DFT results

Compound & Space group & System & Functional & Remark & Result \\
\hline
HfZn & Pm$\bar{3}$m & - & the Boltzmann equation for a metal (on r²SCAN's electron-phonon coupling, with PBEsol's spin-orbit correction) & - & r2SCAN electron mean free path at room temperature, including any spin-orbit correction 16.4 nm; phonon-limited electrical resistivity at room temperature 27.11 μΩ·cm; line resistivity at 8 nm linewidth and 300 K (square cross-section, r2SCAN with any spin-orbit coupling correction) 76.8 μΩ·cm; Drude momentum relaxation time of electrons at room temperature in r2SCAN, with any spin-orbit coupling correction included 30.1 fs; r2SCAN electrical resistivity anisotropy ratio (max/min, including any SOC correction) 1.00; ρ$_{ph}$(300 K) along the best-conducting direction (r2SCAN, SOC-corrected where applicable) 27.11 μΩ·cm \\
CuN$_{3}$ (copper(I) azide) & I4$_{1}$/amd & (112) surface plane & r²SCAN+rVV10 & perhaps lowered by a distortion & surface energy per unit area 0.30 J/m² \\
Ta$_{5}$W$_{5}$Mo$_{2}$ & C2/m & - & r2SCAN meta-GGA & - & phonon-limited resistivity at room temperature along the most conductive direction (r2SCAN) 7.22 μΩ·cm \\
irarsite (IrAsS) & P213 & - & HSE06 hybrid DFT & - & theoretical smallest direct band-gap energy E$_{g}$,dir 2.91 eV; theoretical E$_{g}$^SOC 2.34 eV \\